First-principles data

I-precovered Ir(111) (3.9 I per nm²) with adsorbed CH₂C, slab area 1.03 × 10⁻¹⁴ cm² per cell
functional: rev-vdW-DF2
nearest-neighbour C_ads–Ir_surf distance: 1.97 Å
d_C–C of the adsorbed species: 1.42 Å
intramolecular C–H bond length of the adsorbed species: 1.09 Å

CHCCHCC adsorbed on the Al/Ir termination of IrAl(110)
functional: rev-vdW-DF2
nearest-neighbour C_ads–Ir_surf distance: 1.98 Å
nearest-neighbour C_ads–Al_surf distance: 2.16 Å
longest intra-adsorbate C-C bond length: 1.44 Å
largest C-H bond length inside the adsorbate: 1.10 Å